Relaxed structures from a DFT study of Ni on Ga's site at the threading edge (a-type) dislocation in GaN (P63mc)

They can include metastable forms and reference structures, such as a clean host or a free molecule. Learned potentials proposed many of the starting structures, and made any amorphous part.

The defect in the dipole's cell (Ga339N340Ni, charge +1, net moment 2 μB), relaxed in r2SCAN:
680
Lattice="27.1075 0 -0.0001 1.6682 27.6389 -0.0003 0 0 10.3674" pbc="T T T"
Ga 19.46 0.164 0
Ga 22.812 0.195 0.003
Ga 16.082 0.298 -0.001
Ga 26.235 0.371 0.004
Ga 2.535 0.547 0.002
Ga 12.682 0.503 -0.001
Ga 5.93 0.692 0.001
Ga 9.291 0.678 0
Ga 7.618 3.456 0
Ga 3.049 14.477 -0.001
Ga 25.584 16.946 0.007
Ga 1.477 17.191 0.006
Ga 4.531 17.35 0.003
Ga 7.624 17.411 0
Ga 26.868 19.895 0.026
Ga 2.884 20.055 0.007
Ga 6.037 20.15 0.001
Ga 9.197 20.163 -0.001
Ga 28.219 22.709 0.01
Ga 4.364 22.839 0.003
Ga 7.618 22.9 0
Ga 22.796 25.032 0.014
Ga 19.359 25.154 0.003
Ga 26.307 25.293 0.015
Ga 15.946 25.375 -0.001
Ga 2.589 25.454 0.004
Ga 5.945 25.584 0.001
Ga 9.265 25.621 0
Ga 25.1 22.622 0.121
N 18.025 8.422 1.943
N 21.156 8.364 1.943
N 24.296 8.403 1.944
N 27.408 8.542 1.944
N 14.933 8.57 1.943
N 3.327 8.778 1.937
N 11.915 8.785 1.936
N 6.146 9.177 1.89
N 9.101 9.18 1.89
N 22.699 11.147 1.933
N 19.631 11.167 1.933
N 16.599 11.32 1.937
N 25.751 11.265 1.937
N 1.633 11.512 1.939
N 13.608 11.534 1.936
N 4.57 11.808 1.924
N 10.676 11.818 1.923
N 7.624 11.933 1.92
N 21.168 13.898 1.916
N 24.199 13.965 1.925
N 18.168 14.059 1.928
N 15.192 14.294 1.935
N 27.156 14.26 1.94
N 3.031 14.498 1.936
N 12.215 14.52 1.933
N 6.08 14.642 1.934
N 9.168 14.649 1.932
N 22.679 16.599 1.877
N 19.716 16.76 1.909
N 16.773 17.049 1.934
N 25.57 17.006 1.946
N 1.47 17.213 1.944
N 13.774 17.251 1.937
N 4.524 17.36 1.943
N 7.623 17.418 1.941
N 10.72 17.38 1.939
N 21.276 19.418 1.882
N 18.447 19.786 1.923
N 23.854 19.794 1.874
N 15.426 19.973 1.937
N 2.893 20.059 1.95
N 6.039 20.149 1.948
N 12.334 20.101 1.943
N 9.195 20.163 1.946
N 19.464 0.137 1.969
N 22.811 0.163 1.97
N 16.088 0.266 1.966
N 26.231 0.335 1.965
N 2.532 0.513 1.965
N 12.685 0.472 1.965
N 5.929 0.671 1.97
N 9.292 0.658 1.97
N 17.829 2.904 1.961
N 21.138 2.865 1.961
N 24.464 2.919 1.962
N 14.479 3.042 1.962
N 0.74 3.07 1.962
N 11.074 3.25 1.968
N 4.158 3.263 1.968
N 7.618 3.449 1.982
N 19.52 5.611 1.954
N 22.776 5.609 1.954
N 16.258 5.694 1.956
N 26.056 5.69 1.957
N 2.281 5.858 1.962
N 12.952 5.858 1.962
N 5.697 6.135 1.974
N 9.544 6.135 1.974
N 26.907 19.915 1.951
N 20.804 22.313 1.968
N 24.975 22.52 1.955
N 17.413 22.582 1.956
N 28.214 22.688 1.959
N 4.365 22.825 1.956
N 14.121 22.763 1.953
N 7.617 22.888 1.955
N 10.865 22.867 1.954
N 22.807 24.999 1.985
N 19.366 25.118 1.973
N 26.294 25.25 1.972
N 15.947 25.346 1.962
N 2.587 25.422 1.963
N 12.586 25.525 1.961
N 5.943 25.562 1.962
N 9.264 25.602 1.962
Ga 22.7 18.351 2.537
Ga 19.477 1.994 2.59
Ga 22.805 2.018 2.592
Ga 16.127 2.113 2.591
Ga 26.187 2.17 2.593
Ga 2.486 2.35 2.595
Ga 12.737 2.313 2.594
Ga 5.915 2.527 2.599
Ga 9.317 2.516 2.598
Ga 17.871 4.748 2.589
Ga 21.145 4.709 2.589
Ga 24.431 4.762 2.59
Ga 0.652 4.902 2.592
Ga 14.568 4.881 2.589
Ga 4.045 5.096 2.597
Ga 11.191 5.086 2.596
Ga 7.62 5.309 2.635
Ga 22.737 7.448 2.589
Ga 16.43 7.533 2.589
Ga 19.573 7.451 2.589
Ga 25.897 7.526 2.591
Ga 1.906 7.677 2.592
Ga 13.335 7.682 2.591
Ga 4.92 7.891 2.592
Ga 10.326 7.892 2.591
Ga 21.159 10.195 2.587
Ga 24.257 10.235 2.589
Ga 18.072 10.257 2.587
Ga 15.035 10.412 2.588
Ga 27.32 10.379 2.591
Ga 3.205 10.618 2.589
Ga 12.043 10.628 2.587
Ga 6.125 10.969 2.589
Ga 9.125 10.972 2.588
Ga 19.627 12.987 2.582
Ga 22.7 12.965 2.583
Ga 25.755 13.091 2.589
Ga 16.612 13.156 2.584
Ga 1.616 13.357 2.589
Ga 13.632 13.38 2.585
Ga 4.592 13.62 2.591
Ga 10.659 13.631 2.589
Ga 7.626 13.733 2.59
Ga 21.156 15.695 2.57
Ga 24.23 15.769 2.583
Ga 18.164 15.882 2.58
Ga 15.208 16.138 2.584
Ga 27.145 16.106 2.594
Ga 3.037 16.323 2.594
Ga 12.212 16.348 2.588
Ga 6.088 16.46 2.592
Ga 9.163 16.468 2.59
Ga 19.759 18.562 2.567
Ga 16.867 18.892 2.583
Ga 25.431 18.879 2.569
Ga 1.389 19.042 2.598
Ga 13.84 19.086 2.586
Ga 4.491 19.188 2.592
Ga 7.622 19.245 2.59
Ga 10.749 19.21 2.588
Ga 22.201 21.007 2.565
Ga 18.981 21.568 2.58
Ga 26.604 21.733 2.58
Ga 15.705 21.793 2.581
Ga 2.77 21.889 2.589
Ga 12.462 21.931 2.585
Ga 6.007 21.981 2.59
Ga 9.234 21.995 2.588
Ga 21.043 24.163 2.593
Ga 24.607 24.266 2.589
Ga 17.591 24.411 2.587
Ga 28.042 24.514 2.587
Ga 14.222 24.597 2.587
Ga 4.298 24.658 2.59
Ga 7.612 24.725 2.59
Ga 10.907 24.705 2.589
Ga 22.807 26.885 2.593
Ga 19.416 26.976 2.59
Ga 26.228 27.077 2.591
Ga 16.009 27.184 2.591
Ga 2.535 27.254 2.593
Ga 5.927 27.404 2.593
Ga 9.275 27.449 2.592
Ga 12.621 27.37 2.591
Ga 7.624 8.443 2.716
N 22.7 18.323 4.449
N 21.147 4.724 4.547
N 17.873 4.763 4.548
N 24.431 4.781 4.548
N 0.649 4.928 4.55
N 14.571 4.901 4.55
N 16.435 7.529 4.535
N 19.575 7.452 4.536
N 22.737 7.451 4.536
N 25.893 7.527 4.535
N 1.894 7.67 4.531
N 13.349 7.671 4.531
N 4.894 7.871 4.522
N 10.353 7.869 4.521
N 7.625 8.154 4.51
N 18.066 10.244 4.528
N 21.159 10.189 4.528
N 24.263 10.228 4.53
N 15.026 10.393 4.53
N 27.331 10.363 4.531
N 3.217 10.599 4.529
N 12.032 10.606 4.527
N 6.141 10.925 4.507
N 9.11 10.928 4.506
N 19.617 12.971 4.518
N 22.705 12.955 4.519
N 16.598 13.136 4.524
N 25.774 13.072 4.525
N 1.634 13.336 4.532
N 13.615 13.355 4.528
N 4.608 13.596 4.524
N 10.644 13.606 4.521
N 7.626 13.71 4.519
N 21.149 15.674 4.494
N 24.249 15.749 4.508
N 18.155 15.865 4.515
N 15.197 16.115 4.527
N 27.156 16.087 4.536
N 3.049 16.306 4.534
N 12.201 16.328 4.529
N 6.093 16.446 4.53
N 9.159 16.453 4.529
N 19.752 18.547 4.484
N 16.869 18.871 4.526
N 25.465 18.856 4.52
N 1.396 19.033 4.545
N 13.84 19.071 4.534
N 4.495 19.181 4.54
N 7.622 19.24 4.538
N 10.748 19.201 4.536
N 22.238 21.057 4.524
N 26.639 21.726 4.542
N 15.715 21.795 4.547
N 2.772 21.893 4.549
N 12.466 21.935 4.545
N 6.007 21.987 4.547
N 9.236 22.001 4.545
N 19.477 2.015 4.556
N 22.81 2.042 4.556
N 16.124 2.14 4.555
N 26.189 2.204 4.554
N 12.734 2.345 4.558
N 2.488 2.385 4.558
N 9.314 2.54 4.568
N 5.917 2.553 4.568
N 4.044 5.126 4.56
N 11.192 5.114 4.56
N 7.62 5.325 4.594
N 19.005 21.569 4.553
N 21.048 24.189 4.571
N 24.608 24.327 4.555
N 17.596 24.435 4.555
N 28.044 24.543 4.557
N 14.224 24.617 4.552
N 4.298 24.68 4.554
N 7.612 24.743 4.552
N 10.907 24.721 4.552
N 22.81 26.907 4.567
N 19.415 27.004 4.56
N 26.229 27.118 4.557
N 16.007 27.215 4.556
N 2.537 27.29 4.556
N 5.93 27.432 4.558
N 12.619 27.396 4.558
N 9.275 27.471 4.558
Ga 21.291 19.414 5.124
Ga 19.461 0.164 5.184
Ga 22.813 0.197 5.187
Ga 16.083 0.297 5.183
Ga 26.237 0.376 5.188
Ga 2.536 0.548 5.186
Ga 12.683 0.502 5.183
Ga 5.93 0.693 5.184
Ga 9.292 0.678 5.184
Ga 17.828 2.925 5.18
Ga 21.139 2.886 5.181
Ga 24.466 2.947 5.182
Ga 0.741 3.103 5.182
Ga 14.478 3.068 5.18
Ga 4.159 3.296 5.182
Ga 11.074 3.279 5.181
Ga 7.618 3.456 5.184
Ga 19.522 5.62 5.178
Ga 22.775 5.62 5.178
Ga 16.263 5.701 5.176
Ga 26.052 5.703 5.177
Ga 2.273 5.869 5.174
Ga 12.96 5.865 5.173
Ga 5.699 6.154 5.172
Ga 9.541 6.152 5.171
Ga 18.026 8.413 5.178
Ga 21.156 8.36 5.178
Ga 24.295 8.398 5.179
Ga 27.405 8.53 5.181
Ga 14.939 8.554 5.179
Ga 3.319 8.759 5.181
Ga 11.925 8.764 5.179
Ga 6.177 9.127 5.164
Ga 9.072 9.129 5.163
Ga 22.701 11.135 5.178
Ga 19.625 11.152 5.177
Ga 25.761 11.248 5.181
Ga 16.591 11.301 5.177
Ga 1.643 11.491 5.179
Ga 13.6 11.512 5.177
Ga 4.59 11.783 5.178
Ga 10.659 11.792 5.176
Ga 7.625 11.913 5.176
Ga 21.162 13.879 5.173
Ga 24.212 13.947 5.178
Ga 18.155 14.039 5.174
Ga 27.172 14.236 5.18
Ga 15.177 14.27 5.176
Ga 3.049 14.478 5.183
Ga 12.199 14.499 5.179
Ga 6.088 14.629 5.182
Ga 9.162 14.636 5.18
Ga 22.677 16.583 5.151
Ga 19.713 16.745 5.168
Ga 16.763 17.026 5.175
Ga 25.577 16.985 5.176
Ga 1.482 17.196 5.19
Ga 13.765 17.232 5.18
Ga 4.533 17.35 5.186
Ga 7.624 17.411 5.183
Ga 10.715 17.369 5.182
Ga 23.85 19.669 5.208
Ga 18.456 19.766 5.18
Ga 26.909 19.902 5.201
Ga 15.431 19.962 5.181
Ga 2.901 20.057 5.192
Ga 12.336 20.097 5.182
Ga 6.043 20.15 5.186
Ga 9.198 20.163 5.183
Ga 20.837 22.322 5.178
Ga 17.425 22.597 5.176
Ga 28.232 22.717 5.196
Ga 4.369 22.842 5.187
Ga 14.127 22.776 5.179
Ga 7.62 22.901 5.183
Ga 10.868 22.879 5.181
Ga 22.802 25.037 5.199
Ga 19.363 25.151 5.187
Ga 26.315 25.306 5.201
Ga 15.947 25.374 5.183
Ga 2.593 25.458 5.188
Ga 12.586 25.547 5.182
Ga 5.946 25.586 5.185
Ga 9.266 25.621 5.183
Ga 25.141 22.661 5.307
N 21.26 19.425 7.038
N 16.087 0.266 7.149
N 26.232 0.336 7.149
N 2.532 0.513 7.149
N 12.685 0.472 7.149
N 17.829 2.904 7.145
N 21.138 2.865 7.144
N 24.464 2.919 7.146
N 14.479 3.042 7.146
N 0.741 3.071 7.146
N 19.52 5.611 7.138
N 22.776 5.609 7.138
N 16.258 5.694 7.14
N 26.056 5.69 7.141
N 2.281 5.858 7.146
N 12.952 5.858 7.145
N 18.025 8.422 7.127
N 21.156 8.364 7.127
N 24.296 8.403 7.128
N 27.408 8.542 7.128
N 14.933 8.57 7.127
N 3.327 8.778 7.121
N 11.915 8.785 7.119
N 6.146 9.177 7.074
N 9.101 9.18 7.073
N 22.699 11.147 7.117
N 19.63 11.166 7.117
N 16.599 11.32 7.12
N 25.751 11.265 7.12
N 1.633 11.512 7.122
N 13.608 11.534 7.12
N 4.571 11.808 7.108
N 10.676 11.818 7.106
N 7.624 11.932 7.103
N 21.166 13.896 7.102
N 24.199 13.966 7.107
N 18.167 14.059 7.111
N 15.191 14.294 7.119
N 27.156 14.26 7.123
N 3.031 14.498 7.12
N 12.214 14.52 7.117
N 6.08 14.642 7.117
N 9.168 14.649 7.116
N 22.673 16.587 7.064
N 19.714 16.764 7.095
N 16.77 17.049 7.117
N 25.569 17.015 7.122
N 1.471 17.214 7.128
N 13.773 17.251 7.121
N 4.525 17.36 7.126
N 7.623 17.418 7.124
N 10.719 17.38 7.123
N 18.434 19.786 7.115
N 23.864 19.765 7.122
N 26.909 19.909 7.139
N 15.42 19.973 7.123
N 2.897 20.059 7.136
N 6.04 20.149 7.132
N 12.331 20.101 7.127
N 9.195 20.163 7.13
N 20.802 22.314 7.148
N 24.978 22.52 7.127
N 17.409 22.585 7.136
N 28.215 22.688 7.145
N 4.366 22.825 7.141
N 14.12 22.763 7.137
N 7.617 22.888 7.139
N 10.864 22.868 7.138
N 15.947 25.346 7.146
N 2.587 25.422 7.147
N 12.586 25.526 7.145
N 5.943 25.562 7.146
N 9.264 25.602 7.146
N 19.464 0.136 7.153
N 22.811 0.164 7.154
N 5.929 0.671 7.154
N 9.292 0.658 7.153
N 11.074 3.25 7.151
N 4.158 3.264 7.152
N 7.618 3.449 7.165
N 5.697 6.135 7.158
N 9.544 6.135 7.158
N 22.808 24.999 7.169
N 19.365 25.119 7.156
N 26.295 25.252 7.158
Ga 22.685 18.353 7.685
Ga 19.477 1.994 7.774
Ga 22.805 2.018 7.775
Ga 16.127 2.113 7.774
Ga 26.188 2.171 7.777
Ga 2.486 2.35 7.779
Ga 12.737 2.314 7.777
Ga 5.914 2.527 7.782
Ga 9.317 2.516 7.782
Ga 17.871 4.748 7.772
Ga 21.145 4.709 7.773
Ga 24.431 4.762 7.773
Ga 0.652 4.902 7.775
Ga 14.568 4.881 7.773
Ga 4.045 5.096 7.781
Ga 11.191 5.086 7.78
Ga 7.62 5.309 7.819
Ga 22.737 7.448 7.773
Ga 16.43 7.533 7.773
Ga 19.573 7.451 7.772
Ga 25.897 7.526 7.774
Ga 1.906 7.677 7.776
Ga 13.335 7.682 7.774
Ga 4.92 7.891 7.776
Ga 10.326 7.892 7.774
Ga 21.16 10.195 7.77
Ga 24.257 10.236 7.772
Ga 18.072 10.257 7.772
Ga 15.034 10.412 7.772
Ga 27.32 10.379 7.774
Ga 3.205 10.618 7.772
Ga 12.043 10.628 7.77
Ga 6.125 10.969 7.773
Ga 9.125 10.971 7.772
Ga 19.626 12.987 7.766
Ga 22.7 12.966 7.765
Ga 25.755 13.091 7.772
Ga 16.612 13.157 7.768
Ga 1.616 13.357 7.772
Ga 13.632 13.38 7.769
Ga 4.592 13.62 7.775
Ga 10.659 13.631 7.772
Ga 7.626 13.733 7.774
Ga 21.153 15.693 7.755
Ga 24.232 15.772 7.761
Ga 18.163 15.884 7.762
Ga 15.207 16.138 7.767
Ga 27.143 16.107 7.771
Ga 3.038 16.323 7.777
Ga 12.211 16.348 7.772
Ga 6.088 16.46 7.776
Ga 9.163 16.468 7.774
Ga 19.76 18.572 7.752
Ga 16.861 18.891 7.769
Ga 25.439 18.876 7.787
Ga 1.391 19.043 7.781
Ga 13.837 19.086 7.771
Ga 4.492 19.188 7.777
Ga 7.622 19.245 7.774
Ga 10.747 19.21 7.772
Ga 22.159 20.994 7.787
Ga 18.971 21.569 7.762
Ga 26.6 21.729 7.761
Ga 15.702 21.793 7.764
Ga 2.77 21.889 7.773
Ga 12.461 21.932 7.769
Ga 6.007 21.981 7.773
Ga 9.234 21.996 7.772
Ga 21.042 24.164 7.778
Ga 24.607 24.259 7.774
Ga 17.59 24.412 7.771
Ga 28.041 24.514 7.772
Ga 14.221 24.597 7.771
Ga 4.298 24.658 7.774
Ga 7.612 24.725 7.774
Ga 10.907 24.705 7.773
Ga 22.807 26.884 7.777
Ga 19.416 26.976 7.774
Ga 26.228 27.078 7.777
Ga 16.009 27.185 7.774
Ga 2.534 27.254 7.777
Ga 5.927 27.404 7.776
Ga 9.275 27.449 7.776
Ga 12.621 27.37 7.775
Ga 7.624 8.443 7.9
N 22.773 18.359 9.605
N 19.477 2.015 9.74
N 22.81 2.041 9.74
N 16.124 2.141 9.738
N 26.188 2.201 9.738
N 12.733 2.345 9.742
N 2.487 2.384 9.742
N 21.147 4.724 9.731
N 17.873 4.764 9.731
N 24.431 4.781 9.731
N 0.648 4.927 9.734
N 14.571 4.902 9.733
N 4.043 5.126 9.744
N 11.192 5.114 9.744
N 16.436 7.53 9.719
N 19.575 7.452 9.72
N 22.737 7.451 9.72
N 25.893 7.527 9.719
N 1.895 7.669 9.715
N 13.35 7.672 9.714
N 4.895 7.87 9.706
N 10.353 7.869 9.705
N 7.625 8.154 9.694
N 18.068 10.248 9.713
N 21.159 10.189 9.712
N 24.262 10.227 9.713
N 15.028 10.394 9.714
N 27.332 10.36 9.714
N 3.218 10.597 9.712
N 12.032 10.607 9.711
N 6.142 10.925 9.691
N 9.11 10.928 9.69
N 19.624 12.981 9.703
N 22.705 12.953 9.702
N 16.602 13.138 9.708
N 25.776 13.067 9.708
N 1.637 13.33 9.715
N 13.617 13.356 9.712
N 4.609 13.596 9.707
N 10.645 13.606 9.705
N 7.627 13.711 9.703
N 21.173 15.7 9.681
N 24.255 15.733 9.688
N 18.166 15.87 9.698
N 15.203 16.116 9.712
N 27.163 16.072 9.715
N 3.048 16.307 9.718
N 12.203 16.329 9.713
N 6.092 16.447 9.714
N 9.159 16.454 9.713
N 19.812 18.558 9.675
N 25.426 18.785 9.75
N 16.89 18.869 9.713
N 1.363 19.03 9.729
N 13.847 19.071 9.719
N 4.482 19.181 9.725
N 7.619 19.24 9.722
N 10.749 19.201 9.72
N 22.185 21.083 9.726
N 18.986 21.577 9.733
N 26.621 21.715 9.725
N 15.711 21.794 9.73
N 2.764 21.89 9.734
N 12.465 21.934 9.729
N 6.003 21.986 9.731
N 9.234 22 9.729
N 24.599 24.308 9.742
N 17.592 24.437 9.74
N 28.039 24.536 9.741
N 14.223 24.616 9.736
N 4.295 24.678 9.738
N 7.611 24.742 9.736
N 10.907 24.721 9.735
N 19.413 27.006 9.744
N 26.226 27.11 9.742
N 16.006 27.216 9.74
N 2.535 27.287 9.741
N 5.929 27.431 9.742
N 12.618 27.396 9.741
N 9.275 27.471 9.742
N 9.313 2.54 9.752
N 5.917 2.552 9.752
N 7.62 5.324 9.778
N 21.039 24.193 9.755
N 22.81 26.904 9.751
Ga 6.177 9.127 10.348
Ga 9.073 9.129 10.347
Ga 22.712 16.604 10.335
Ga 21.362 19.427 10.342
Ni 23.877 19.718 10.303
Ga 17.828 2.925 10.364
Ga 21.139 2.886 10.365
Ga 24.466 2.946 10.365
Ga 0.74 3.101 10.366
Ga 14.478 3.068 10.364
Ga 4.158 3.295 10.366
Ga 11.074 3.28 10.364
Ga 19.522 5.62 10.361
Ga 22.775 5.62 10.362
Ga 16.263 5.702 10.36
Ga 26.052 5.702 10.361
Ga 2.273 5.868 10.358
Ga 12.96 5.865 10.356
Ga 5.699 6.153 10.356
Ga 9.541 6.152 10.354
Ga 18.027 8.416 10.362
Ga 21.156 8.36 10.362
Ga 24.295 8.397 10.363
Ga 27.405 8.529 10.365
Ga 14.939 8.555 10.363
Ga 3.32 8.758 10.364
Ga 11.926 8.765 10.363
Ga 22.7 11.134 10.362
Ga 19.628 11.158 10.361
Ga 25.762 11.244 10.364
Ga 16.592 11.303 10.361
Ga 1.644 11.488 10.363
Ga 13.601 11.512 10.361
Ga 4.59 11.783 10.361
Ga 10.659 11.792 10.359
Ga 7.625 11.913 10.36
Ga 21.171 13.891 10.355
Ga 24.213 13.937 10.362
Ga 18.158 14.044 10.358
Ga 27.176 14.227 10.363
Ga 15.179 14.27 10.36
Ga 12.2 14.499 10.363
Ga 6.089 14.629 10.365
Ga 9.162 14.636 10.364
Ga 19.724 16.754 10.351
Ga 16.77 17.025 10.359
Ga 13.768 17.232 10.364
Ga 10.716 17.369 10.366
Ga 18.485 19.766 10.355
Ga 15.443 19.96 10.363
Ga 12.339 20.096 10.365
Ga 20.805 22.326 10.362
Ga 17.417 22.597 10.36
Ga 14.125 22.775 10.363
Ga 10.867 22.878 10.365
Ga 12.585 25.547 10.366
